First-principles data

formula; space group; system; theory; remark; result
zinc-blende gallium antimonide; -; Ag incorporated on the Ga sublattice, 12.5% Ag; optPBE-vdW; doubtful; "total spin magnetic moment of the cell 0.270 Bohr magnetons; largest atomic spin magnetic moment 0.025 Bohr magnetons"
F6 Hg1 Rh1; #148; Au incorporated on the Hg sublattice, 1 in 4; r²SCAN+D3(BJ)-ATM; -; "total spin magnetic moment of the cell 5 Bohr magnetons; largest atomic spin magnetic moment 0.868 Bohr magnetons"
zinc-blende ZnS; F-43m; Sc substituting for Zn, 1 in 27; LDA; doubtful: the moment doesn't fit the electron count, so bands are partly filled on this k-mesh; "total spin magnetic moment of the cell 0.750 Bohr magnetons; largest atomic spin magnetic moment 0.413 Bohr magnetons"
Br2 Pt1 Se2; -; neutral Se-on-Br antisite defect in a sheet, 20-atom cell; LDA; -; "total spin magnetic moment of the cell 1 Bohr magnetons; largest atomic spin magnetic moment 0.395 Bohr magnetons"
Br6 Fe1 Zr1; #12; S incorporated on the Br sublattice (site 2 of 2), 1 in 24; optB88-vdW+U; -; total spin magnetic moment of the cell 0.999 Bohr magnetons
Cs2RuCl5Br; I4mm; neutral Ru vacancy, 36-atom cell; HSE06; -; "total spin magnetic moment of the cell 6 Bohr magnetons; largest atomic spin magnetic moment 1.650 Bohr magnetons"
La2Sn2O7; Fd-3m; Sc substituting for Sn, 1 in 8; r²SCAN+D3(BJ)-ATM; -; "total spin magnetic moment of the cell 1 Bohr magnetons; largest atomic spin magnetic moment 0.090 Bohr magnetons"
ordered Mg0.25Cd0.75Te; #121; Ga incorporated on the Cd sublattice (site 1 of 2), 1 in 12; r²SCAN+rVV10; doubtful; "total spin magnetic moment of the cell 0.499 Bohr magnetons; largest atomic spin magnetic moment 0.128 Bohr magnetons"
Cu1 O1 Rb1; #139; Sr incorporated on the Rb sublattice, 1 in 12; EV93; doubtful: the moment doesn't fit the electron count, so bands are partly filled on this k-mesh; "total spin magnetic moment of the cell 0.776 Bohr magnetons; largest atomic spin magnetic moment 0.025 Bohr magnetons"
melilite-type Sr2ZnGe2OS6; -; N incorporated on the S sublattice (next to 1 Ge), 1 in 12; PBEsol; -; "total spin magnetic moment of the cell 0.999 Bohr magnetons; largest atomic spin magnetic moment 0.460 Bohr magnetons"
PbFCl-type BaFI; -; S incorporated on the I sublattice, 25% S; r²SCAN; -; "total spin magnetic moment of the cell 1 Bohr magnetons; largest atomic spin magnetic moment 0.522 Bohr magnetons"
ilmenite-type LiNbO3; R-3; Ru substituting for Nb, 1 in 8; PBEsol+SOC; -; "total spin magnetic moment of the cell 2.987 Bohr magnetons; largest atomic spin magnetic moment 1.835 Bohr magnetons; maximum absolute m_orb over all atomic sites 0.034 Bohr magnetons"
At6 Rb2 Te1; #87; neutral Te-on-At antisite defect (5-fold site), 36-atom cell; PBEsol; -; "total spin magnetic moment of the cell 0.945 Bohr magnetons; largest atomic spin magnetic moment 0.289 Bohr magnetons"
CsAg3F6; P1; Hg substituting for Ag (site 1 of 3), 1 in 9; SOGGA; doubtful: the moment doesn't fit the electron count, so bands are partly filled on this k-mesh; "total spin magnetic moment of the cell 0.556 Bohr magnetons; largest atomic spin magnetic moment 0.147 Bohr magnetons"
tantalum phosphide (TaP); #109; Mn incorporated on the Ta sublattice, 10% Mn; PBEsol; doubtful: the moment doesn't fit the electron count, so bands are partly filled on this k-mesh; "total spin magnetic moment of the cell 1.371 Bohr magnetons; largest atomic spin magnetic moment 1.508 Bohr magnetons"
Br4 Cl2 Cs2 Ru1; #139; neutral missing Cl atom, 36-atom cell; r²SCAN; -; "total spin magnetic moment of the cell 7 Bohr magnetons; largest atomic spin magnetic moment 1.375 Bohr magnetons"
F6 Ga1 Y1; #225; neutral missing Ga atom, 32-atom cell; mTASK; -; "total spin magnetic moment of the cell 3 Bohr magnetons; largest atomic spin magnetic moment 0.453 Bohr magnetons"
Bi4Si3O12; I-43d; Co substituting for Bi, 1 in 8; LDA+U; -; "total spin magnetic moment of the cell 4 Bohr magnetons; largest atomic spin magnetic moment 2.970 Bohr magnetons"
La2 Ni1 O6 Pt1; #12; neutral H in an interstitial position, 30-atom cell; r²SCAN+rVV10; not the ground state; "total spin magnetic moment of the cell 5 Bohr magnetons; largest atomic spin magnetic moment 1.608 Bohr magnetons"
Br6 Ge1 Pb2; #162; Sb incorporated on the Pb sublattice, 1 in 6; MS-B86bl; doubtful: the cell's symmetry or starting geometry may have kept it from a lower structure; "total spin magnetic moment of the cell 1 Bohr magnetons; largest atomic spin magnetic moment 0.291 Bohr magnetons"
Mn1 Nb1 Pt14; #123; Al incorporated on the Pt sublattice (site 1 of 5), 1 in 28; PBEsol; doubtful; total spin magnetic moment of the cell 8.497 Bohr magnetons
In3Al5PAs7; R3m; neutral As vacancy (site 1 of 7), 48-atom cell; r²SCAN; doubtful; "total spin magnetic moment of the cell 0.333 Bohr magnetons; largest atomic spin magnetic moment 0.068 Bohr magnetons"
chromium(III) iodide (CrI3); #162; neutral missing Cr atom, 24-atom cell; MS1; -; "total spin magnetic moment of the cell 12 Bohr magnetons; largest atomic spin magnetic moment 3.041 Bohr magnetons"
As1 Ir1 Te1; #198; neutral Ir-on-Te antisite defect, 48-atom cell; PBEsol; -; "total spin magnetic moment of the cell 1 Bohr magnetons; largest atomic spin magnetic moment 0.374 Bohr magnetons"